Simulation summary

monoclinic ordered MoVS1.5Se2.5 in Pm, substitutional Nb impurity at the Mo site (next to 4 S and 2 Se), sublattice concentration 1/4
functional: r2SCAN
remark: doubtful: the cells may be in different spin or electronic states, so their differences needn't come from the stated change
DOS near EF (about ±0.4 eV): 0.394 states/eV per atom
net spin magnetic moment per cell: 3.985 μ_B

tetragonal ditantalum boride in I4/mcm
functional: r2SCAN
DOS near EF (about ±0.4 eV): 0.405 states/eV per atom

Sc4BiAs2 in P21/m
functional: v2-sregTM
DOS near EF (about ±0.4 eV): 0.627 states/eV per atom

hexagonal CaZnSi in P63/mmc
functional: SCAN+rVV10
DOS near EF (about ±0.4 eV): 0.237 states/eV per atom

Ba4SrSn3O12 in Im-3m, neutral Sn vacancy, 40-atom cell
functional: MS1
DOS near EF (about ±0.4 eV): 0.899 states/eV per atom

cubic ScRhCoIn in F-43m, substitutional Ag impurity at the In site, sublattice concentration 1/8
functional: optB88-vdW
DOS near EF (about ±0.4 eV): 0.580 states/eV per atom

tetragonal MgY2ScC in P4/mmm, neutral Mg-site vacancy, supercell size: 40 atoms
functional: WC
DOS near EF (about ±0.4 eV): 0.893 states/eV per atom

trigonal HfTaSe4 in P-3m1, neutral Ta-on-Hf antisite defect, supercell size: 36 atoms
functional: rev-vdW-DF2
DOS near EF (about ±0.4 eV): 0.409 states/eV per atom